| Formula | Case | Method | Mean distance from Na to 4 O neighbours (for the defect's Na) [Å] |
|---|---|---|---|
| ZnO | defect pair of Na on the Zn site and Cu on the Zn site, charge -1, Cs symmetry | RPBE at r2SCAN's lattice | 2.173 |